DFT results

r2SCAN gives Ni5PtN2 (No. 65) (remark: the magnetic order is undecided) a total magnetic moment per atom of 0.07 μB/atom. r2SCAN+U gives Li3Co2Fe3O8 (No. 229) a total magnetic moment per atom of 0.00 μB/atom. r2SCANh gives Zn7SnGe8O24 (No. 6) a total magnetic moment per atom of 0.00 μB/atom. r2SCAN+rVV10 gives Rb2ZnSiSe4 (I-42m) a total magnetic moment per atom of 0.00 μB/atom. r2SCAN+rVV10 predicts that BaCaSi (P4/nmm) has a total magnetic moment per atom of 0.00 μB/atom. PBEsol gives La2Y3Ni10Rh2 (Imm2) a total magnetic moment per atom of 0.00 μB/atom. r2SCAN predicts that KTa(BO3)2 (R-3) has a total magnetic moment per atom of 0.00 μB/atom. r2SCAN gives CaMgO2 (Pnma) a total magnetic moment per atom of 0.00 μB/atom.